| compound | case | method | remark | result |
|---|---|---|---|---|
| polar orthorhombic (Pca21) HfO2 with Mg on 6.25% of the cation sites and compensating vacancies on 3.12% of the O sites | (111) film at 0% biaxial strain, one quasi-random Hf30Mg2O62 cell, uniform polarization reversal with oxygen crossing the cation planes, through Pbcm | r2SCAN+rVV10 | - | volume per cation at the transition state 32.72 Å^3; calculated E_gap (at the transition state) 3.94 eV |
| polar orthorhombic (Pca21) Hf0.5Zr0.5O2 with Ba on 3.12% of the cation sites and compensating vacancies on 1.56% of the O sites | (001) film at +2% biaxial strain, one quasi-random Zr16Hf15BaO63 cell, uniform polarization reversal with the polar and spacer layers swapping roles | r2SCAN+rVV10 | - | volume per cation at the transition state 35.04 Å^3; calculated E_gap (at the transition state) 4.10 eV |
| tetragonal (P42/nmc) Hf0.5Zr0.5O2 with Al on 6.25% of the cation sites and H on 3.12% of the anion sites | stress-free, one quasi-random Hf15Zr15Al2O62H2 cell | r2SCAN+rVV10 | the tetragonal cell is distorted, and is tetragonal only on average | volume per cation 33.17 Å^3 |
| polar orthorhombic (Pca21) HfO2 with La on 3.12% of the cation sites, Y on 3.12% of the cation sites and compensating vacancies on 1.56% of the O sites | stress-free, one quasi-random Hf30LaYO63 cell, uniform polarization reversal with the polar and spacer layers swapping roles | r2SCAN+rVV10 | another path to the same state is lower | volume per cation at the transition state 35.71 Å^3; calculated E_gap (at the transition state) 4.05 eV |
| antipolar Pbca-ZrO2 with 6.25% of the host cations replaced by lanthanum and 6.25% by tantalum | clamped to the polar phase's (001) plane at +2% biaxial strain, in its own lowest orientation, one quasi-random Zr28La2Ta2O64 cell | r2SCAN+rVV10 | - | volume per cation 34.94 Å^3; mean biaxial stress (tension positive) 7.3 GPa |
| antipolar Pbca phase of HfO2 with Eu substituted on 6.25% of the cation sites and 1.56% of the O sites vacant for charge compensation | stress-free, one quasi-random Hf30Eu2O63 cell | r2SCAN+rVV10 | - | volume per cation 33.45 Å^3 |
| antipolar orthorhombic (Pbca) ZrO2 with Tb on 18.8% of the cation sites and compensating vacancies on 4.69% of the O sites | stress-free, one quasi-random Zr26Tb6O61 cell | r2SCAN+rVV10 | the antipolar phase is strongly distorted; a more distorted form of the stress-free antipolar phase is lower | volume per cation 34.72 Å^3 |
| polar orthorhombic (Pca21) Hf0.75Zr0.25O2 with Gd on 6.25% of the cation sites and compensating vacancies on 1.56% of the O sites | stress-free, one quasi-random Hf23Zr7Gd2O63 cell | r2SCAN+rVV10 | - | volume per cation 33.74 Å^3; average polar anion displacement relative to the fluorite structure 0.275 Å |
| antipolar Pbca phase of ZrO2 with Be substituted on 3.12% of the cation sites and 1.56% of the O sites vacant for charge compensation | clamped to the polar phase's (001) plane at -2% biaxial strain, in its own lowest orientation, one quasi-random Zr31BeO63 cell | r2SCAN+rVV10 | - | volume per cation 33.81 Å^3; mean biaxial stress (tension positive) 1.1 GPa |
| antipolar orthorhombic (Pbca) Hf0.5Zr0.5O2 with Gd on 12.5% of the cation sites and compensating vacancies on 3.12% of the O sites | clamped to the polar phase's (111) plane at +2% biaxial strain, in its own lowest orientation, one quasi-random Hf14Zr14Gd4O62 cell | r2SCAN+rVV10 | - | volume per cation 34.94 Å^3; mean biaxial stress (tension positive) 5.4 GPa |
| Ti-substituted wurtzite Zn0.67Mg0.33O (cation-site fraction 4.17%) with compensating cation vacancies (cation-site fraction 4.17%) | stress-free, one quasi-random Zn28Mg16Ti2O48 cell, lowest unconstrained path found for polarization reversal in 48 formula units | r2SCAN+rVV10 | - | volume per cation at the transition state 22.61 Å^3; axial ratio c/a at the transition state 1.359; calculated E_gap (at the transition state) 2.33 eV |
| zinc blende AlN with Be on 25% of the cation sites and Si on 25% of the cation sites | stress-free, one quasi-random Al24Be12Si12N48 cell | r2SCAN+rVV10 | - | volume per cation 18.83 Å^3 |